Calculated properties

fluorite CdF2 [Fm-3m] by the RPA on a second structure type (on r²SCAN's orbitals) -> relative energy of the rutile form by the RPA 38 meV per atom, absolute RPA energy difference from the rutile form 38 meV per atom
ZrFe4As2 [Pnnm] by PBEsol+DMFT at 600 K with a fixed double counting, paramagnetic -> paramagnet's gap by DMFT 0.0 eV, mass enhancement by DMFT 3.40, electronic heat capacity coefficient γ by DMFT, per formula unit 165.8 mJ/(mol K²), largest instantaneous local moment along one axis by DMFT 2.22 μB, paramagnet's largest lasting local moment along one axis by DMFT 1.60 μB
MnIr5 [C2/m] by DFT-r2SCAN -> formation energy -0.15 eV per atom
Ti4Sn [P21/m] by DFT-r2SCAN -> formation energy -0.27 eV per atom
Ca2Hf3O8 [C2/m] by DFT-HSE06 -> calculated least direct gap 5.96 eV, calculated band gap with spin-orbit coupling 5.82 eV
tau1-Fe3Al3Si2 by DFT-r2SCAN -> density 5.07 g/cm³, energy above competing phases 95 meV/atom, cohesive energy 4.45 eV/atom, states at Fermi level 0.33 per eV per atom
Ni6GaSn [P4/mmm] by r²SCAN+Gutzwiller -> mass enhancement by the Gutzwiller approximation 1.12, root-mean-square local moment along one axis by the Gutzwiller approximation, on the most magnetic site 0.93 μB
Mn6Co5Ga [Pmmm] by DFT-r2SCAN -> largest atomic moment 3.37 μB, magnetisation 1.48 T, size of the spin polarisation at Fermi level 22 %, lead of parallel spins over the best other order -121 meV per magnetic atom